Computed values

r2SCAN+rVV10 gives the reaction O-MoF5* + H2O → O-MoF4(OH)* + HF (co-reactant's ligand exchange; following O-H* + MoF6 → O-MoF5* + HF; the grafted Mo is bonded to one O and one OH of the surface) on amorphous InGaZnO4 with an areal OH density of 6.9 groups/nm² (in-plane supercell area 1.16 nm²) (remark: one patch of a glass that a learned potential made) a length of the new Mo-O bond in the product of 2.22 Å and a length of the new H-O bond in the product of 0.96 Å.